First-principles data

1. YOBr [R-3m]: PET-OMAD-S+D3(BJ) (machine-learned potential) bulk modulus 50 GPa
2. intermetallic ZrPt2 [Immm]: DFT-PBEsol formation energy per atom -1.0 eV/atom
3. magnesium cadmium sulfide MgCdS2 [P4/mmm]: SCAN volume 19 A^3/atom
4. intermetallic Sr4RhAg3 [R-3m]: mBEEF volume 29 A^3/atom
5. SrRh2Se6 [P-31m]: r2SCAN-L average DOS within approximately ±0.2 eV of the Fermi level 0.438 states/eV per atom
6. In4S4SeTe [C2/m]: DFT-r2SCAN calculated energy gap 0.0 eV
7. intermetallic Pt2PdNi4 [R3m], ferromagnetic: DFT-r2SCAN (remark: doubtful: it includes the strain energy of another functional's geometry) formation energy per atom 0.0 eV/atom
8. vanadium dioxide [I41/amd]: optB86b-vdW average DOS within approximately ±0.2 eV of the Fermi level 0.590 states/eV per atom, spin polarization around the Fermi energy 96.17 %, largest atomic spin magnetic moment 1.053 Bohr magnetons
9. IrSnTe4 [P2/m]: r2SCAN+D3(BJ)-ATM formation energy per atom -0.3 eV/atom
10. intermetallic Cu2Al5 [R-3m], +1.6% (0001) biaxial strain: SevenNet-l3i5 (machine-learned potential) E(ε) − E(0) 2.659 meV/atom, avg. in-plane stress (+ = tension) 1.738 GPa
11. Ga2Al4P5As [P3m1], -3% (0001) biaxial strain: DFT-PBEsol calculated energy gap 0.8 eV
12. intermetallic HfTa2Mn3 [I4/mmm], I4/mmm-ordered, unlike-pair fraction 56%: DFT-PBEsol volume 14 A^3/atom
13. PuRu2Si2 [Fmmm], +3.6% biaxial strain in the (001) plane, other dimensions held: optB86b-vdW (remark: not the ground state) net spin moment 0.0 μB/atom
14. C7H6N4O [P-1]: HSE06+D3 volume 11 A^3/atom
15. C3Se8 [P-1], at a pressure of 1.5 GPa: MACE-MPA-0+D3(BJ) (machine-learned potential) volume 22 A^3/atom
16. hafnium silicate [Cmmm], -1.2% (010) biaxial strain: DFT (LDA) hole effective mass (harmonic mean over directions) 1.647 m_0
17. HfTaNbWSi2 [Cm]: DFT-r2SCAN volume 16 A^3/atom
18. aluminum titanium oxide Al2Ti2O7 [C2/c]: SevenNet-l3i5 (machine-learned potential) (remark: doubtful: it relaxed to a cell whose proportions differ from the given one's by over 8%) bulk modulus 78 GPa
19. Na2MgSnSSe3 [Cm]: DFT-PBEsol formation energy per atom -0.9 eV/atom
20. cesium potassium arsenide CsKAs3 [Fmmm]: PBE0 calculated min. direct gap 1.540 eV
21. intermetallic Hf2NiAl3 [R-3m]: DFT-HSE06 bulk modulus 137 GPa
22. Pt2B [Pnnm], at 4 GPa: PET-OMAD-S (machine-learned potential) volume 13 A^3/atom
23. Hf2Ir2Co2InGa [I-4]: DFT-PBEsol density 14.14 g/cm^3, average nearest-neighbor distance ⟨dNN⟩ 2.661 Å, unit-cell edge length a 6.257 Å, unit-cell edge length c 12.52 Å
24. scandium carbide Sc3C2 [R-3m], at a pressure of 15 GPa: DFT-PBEsol volume 14 A^3/atom
25. hafnium zirconium titanium oxide HfZrTiO6 [P3m1]: DFT-r2SCAN conduction-band effective mass 2.14 m_0
26. Zr3PtNiAgAl3 [P-62m]: DFT-HSE06 average DOS within approximately ±0.4 eV of the Fermi level 0.355 states/eV per atom
27. magnesium sesquicarbide [Pnnm], +1% (001) biaxial strain: DFT-r2SCAN (remark: doubtful) hole effective mass (harmonic mean over directions) 1.232 m_0
28. tin germanide SnGe [C2/m]: DFT-r2SCAN d_min(Sn–first shell) 2.653 Å, longest Sn bond length in the first coordination shell 2.835 Å
29. Cu2CdTiSe2Te2 [Fmm2]: DFT-PBEsol volume 25 A^3/atom
30. GaB4As3PSb [P1]: DFT-r2SCAN (remark: doubtful) conduction-band effective mass 0.30 m_0
31. chalcostibite copper antimony disulfide [Pnma]: r2SCAN+D3(BJ) calculated min. direct gap 1.099 eV; vs expt.: smallest direct gap 1.6 eV (300 K, optical absorption)
32. intermetallic PtCuAl6 [P4/mmm]: DFT-PBEsol volume 15 A^3/atom